DFT results

We ran linear response in r²SCAN on gamma-titanium monohydride (P4_2/mmc) and found that its electron-phonon coupling constant is 0.27.

When HfTaNb4 (P4/mmm) is calculated with linear response in PBEsol, the electron-phonon coupling constant is 1.64.

When cubic scandium magnesium nitride Sc3MgN (Pm-3m) is calculated with linear response in PBEsol, the electron-phonon coupling constant is 0.48.

We ran linear response in PBEsol on ZrTiAs (I4/mmm) and found that its electron-phonon coupling constant is 0.22.

In experiments on NbC (Fm-3m), the electron–phonon coupling constant is 0.61. When rock-salt NbC (Fm-3m) is calculated with linear response in r²SCAN, the electron-phonon coupling constant is 1.00.

We ran linear response in r²SCAN on Y2SiS (I41/amd) and found that its electron-phonon coupling constant is 0.12.

When tetragonal intermetallic Hf2Hg (I4/mmm) is calculated with linear response in PBEsol, the electron-phonon coupling constant is 0.83.

When cubic palladium gallium germanide PdGaGe (F-43m) is calculated with linear response in PBEsol, the electron-phonon coupling constant is 0.64.

We ran linear response in PBEsol on tetragonal intermetallic LiTiNb2In2 (P4mm) and found that its electron-phonon coupling constant is 0.63.

When HfTaTc (I4mm) is calculated with linear response in PBEsol, the electron-phonon coupling constant is 0.29.

We ran linear response in r²SCAN on Nb2CuZn3 (R-3m) and found that its electron-phonon coupling constant is 0.36.

We ran linear response in PBEsol on L12 ZrIr3 and found that its electron-phonon coupling constant is 0.40.